Calculations on tetragonal potassium borohydride (001) (6.5 Å film) with LDA yield an ionisation energy of 6.7 eV.
Calculations on a sheet of BiSb5SeTe8 [Cm] (1 layer) with HSEsol yield a computed minimum vertical band gap of 1.167 eV.
Calculations on AlInGaTe3 [C2/m, monoclinic] with SCAN (remark: doubtful: it includes the strain energy of another functional's geometry) yield a ΔEf of -0.2 eV atom⁻¹.
Calculations on the (100) surface of Zr2CSi [Pmn21] (6.4 Å film) with PBEsol yield a workfunction of 3.3 eV.
Calculations on YLuF6 [Fm-3m, cubic] with r2SCAN yield an average volume per atom of 20 Å3/atom.
Measurements on GaSb (F-43m) find an ionisation energy of 4.76 eV. Calculations on the (001) face of gallium antimonide (GaSb) [P42/mnm, tetragonal] (6.5 Å film) with r2SCAN yield an ionisation energy of 4.9 eV.
With PBEsol, we obtain for a thin (010)-oriented layer of MgCdZnTe3 (about 9 Å thick (on the ordered crystal's own axes)) a length of lattice vector a of 6.346 Å, a b lattice parameter of 14.85 Å, a mean nearest-neighbor separation of 2.654 Å and a thickness d from the bottommost to the topmost atom of 7.265 Å.
With HSE06, we obtain for Ag5Cu (010) [Cm, monoclinic] (4.2 Å film) a computed energy band gap of 0.0 eV.